{"compound": "CaPdAl6", "space_group": "P4/mmm", "method": "SG4", "remark": "without LO-TO splitting", "highest zone-center phonon frequency [cm-1]": 404}
{"compound": "CdZn2HgSeTe3", "space_group": "Cm", "method": "HSE06", "remark": "without LO-TO splitting", "highest zone-center phonon frequency [cm-1]": 180}
{"compound": "Hf3PtCu2", "space_group": "P4/mmm", "method": "vdW-DF-cx", "density of states within about 0.2 eV of the Fermi level [states/eV per atom]": 0.913}
{"compound": "TaIr2Ga", "space_group": "I4/mmm", "method": "MACE-MPA-0 (machine-learned potential)", "elastic constant C44 [GPa]": 89.14, "Poisson's ratio (Hill average)": 0.339, "longitudinal speed of sound in a polycrystal [km/s]": 4.888, "transverse speed of sound in a polycrystal [km/s]": 2.411, "elastic Debye temperature [K]": 325.5}